{"compound": "MnAu7", "space_group": "#139", "system": "constrained to the MnPt7 lattice", "method": "DFT (PBEsol)", "magnetic moment [μB/atom]": 0.00}
{"compound": "RuTiAl", "space_group": "#107", "system": "[110]–[001] shear strain: +2.25%", "method": "TM", "magnetic moment [μB/atom]": 0.26}
{"compound": "TiFeCo3Au", "space_group": "#160", "method": "TM", "remark": "doubtful", "magnetic moment [μB/atom]": 1.01}
{"compound": "VPd3", "space_group": "Pm-3m", "system": "+2.4% biaxial strain in the (111) plane", "method": "SCAN+rVV10", "remark": "not the ground state", "magnetic moment [μB/atom]": 0.33}
{"compound": "Cs2MoOF5", "space_group": "#107", "system": "(001)-plane biaxial strain: -3.6%", "method": "DFT (PBEsol)", "magnetic moment [μB/atom]": 0.11}
{"compound": "Ba2VS2Se2", "space_group": "#139", "system": "constrained to the Ba2TaS2Se2 lattice", "method": "r2SCAN meta-GGA", "magnetic moment [μB/atom]": 0.14}
{"compound": "η-Mn3N2", "system": "under uniaxial strain of -2.4% in the [001] direction, other dimensions fixed", "method": "HSE06 hybrid DFT", "magnetic moment [μB/atom]": 0.00}
{"compound": "RbCeS2", "space_group": "R-3m", "method": "HSE03", "magnetic moment [μB/atom]": 0.25}
{"compound": "NiZrF6", "space_group": "#225", "method": "AM05", "magnetic moment [μB/atom]": 0.25}
{"compound": "GaCoF6", "space_group": "#148", "method": "r2SCAN meta-GGA", "magnetic moment [μB/atom]": 0.50}
{"compound": "BaEuRu2Ir2Ge4", "space_group": "#21", "method": "HSE06 hybrid DFT", "magnetic moment [μB/atom]": 0.70}
{"compound": "Co4N", "space_group": "Pm-3m", "system": "+0.8% biaxial strain in the (001) plane", "method": "rVV10", "magnetic moment [μB/atom]": 1.26}
{"compound": "MnVCo6Si4", "space_group": "#12", "method": "optB86b-vdW", "magnetic moment [μB/atom]": 0.76}
{"compound": "B2 MnPd", "system": "(001)-plane biaxial strain: -2.4%", "method": "TM", "remark": "not the ground state", "magnetic moment [μB/atom]": 2.24}
{"compound": "cubic perovskite LaFeO3", "method": "v2-sregTM", "magnetic moment [μB/atom]": 0.66, "expt.": "LaFeO3 (orthorhombic perovskite, Pnma): saturation moment per atom = 0.0088 μB (single crystal, in a saturating field, weak ferromagnetic moment of canted antiferromagnet, bulk)"}
{"compound": "L12 Fe3Ga", "space_group": "Pm-3m", "system": "-1% biaxial strain in the (001) plane", "method": "HSE06 hybrid DFT", "magnetic moment [μB/atom]": 2.11}